Calculated properties

Calculations on Ba2YAg5Se6 (C2/m) with r²SCAN+rVV10 yield a distance to the next valence band of 0.25 eV.

Calculations on Rb2Ag2HfSe4 (C222) with r²SCAN+rVV10 yield a distance to the next valence band of 0.20 eV.

With r²SCAN+rVV10, we obtain for BaAgSeI (R-3m) a distance to the next valence band of 0.00 eV.

Calculations on In$_{2}$Ca$_{3}$P$_{4}$ (C2/c, #15) with r²SCAN yield a distance to the next valence band of 0.30 eV.

With r²SCAN, we obtain for PbAcO2F (P21/m) a distance to the next valence band of 1.00 eV.

Calculations on W2SeS3 (P-6m2) with r²SCAN+rVV10 yield a distance to the next valence band of 0.02 eV.

Calculations on Zr$_{4}$ON$_{3}$F$_{5}$ (P2$_{1}$/c, #14) with r²SCAN yield a distance to the next valence band of 0.00 eV.

Calculations on TaHTe2 (R3m) with r²SCAN+rVV10 yield a distance to the next valence band of 0.00 eV.

With r²SCAN, we obtain for BiScIn2O6 (R3) a distance to the next valence band of 1.03 eV.

Calculations on C$_{14}$H$_{12}$F$_{2}$N$_{4}$O$_{4}$ (Cc, #9) with r²SCAN+rVV10 yield a distance to the next valence band of 0.00 eV.

With r²SCAN, we obtain for LaSiBO$_{5}$ (P3$_{1}$21, #152) a distance to the next valence band of 0.60 eV.

With r²SCAN+rVV10, we obtain for C$_{13}$H$_{10}$ClI$_{2}$N (C2/c, #15) a distance to the next valence band of 0.00 eV.

Calculations on BaBSe$_{3}$ (P2$_{1}$/c, #14) with r²SCAN+rVV10 yield a distance to the next valence band of 0.00 eV.

With r²SCAN+rVV10, we obtain for C$_{22}$H$_{22}$O$_{4}$ (P-1, #2) a distance to the next valence band of 0.06 eV.

With r²SCAN+rVV10, we obtain for C17H20N2O (P1) a distance to the next valence band of 0.92 eV.

With r²SCAN, we obtain for Mg2MoO4(SeO3) (P21) a distance to the next valence band of 0.05 eV.

Calculations on AlLi$_{2}$B$_{5}$O$_{10}$ (P2$_{1}$/c, #14) with r²SCAN yield a distance to the next valence band of 0.00 eV.

With r²SCAN, we obtain for Cd$_{2}$KIO$_{6}$ (R3, #146) a distance to the next valence band of 0.00 eV.

With r²SCAN, we obtain for Ni$_{3}$Nb$_{2}$Se$_{8}$ (Pbam, #55) a distance to the next valence band of 0.00 eV.

With r²SCAN+rVV10, we obtain for LiAg3Br4 (I-42m) a distance to the next valence band of 0.00 eV.

With r²SCAN+rVV10, we obtain for SnAuLaTe$_{3}$ (Cmcm, #63) a distance to the next valence band of 0.13 eV.

With r²SCAN+rVV10, we obtain for Ca$_{3}$Na$_{2}$Br$_{8}$ (C2/m, #12) a distance to the next valence band of 0.01 eV.

With r²SCAN, we obtain for GaTlLi$_{2}$O$_{4}$ (I-42m, #121) a distance to the next valence band of 0.05 eV.

Calculations on C$_{13}$H$_{22}$B$_{2}$N$_{2}$Zn (P-1, #2) with r²SCAN+rVV10 yield a distance to the next valence band of 0.01 eV.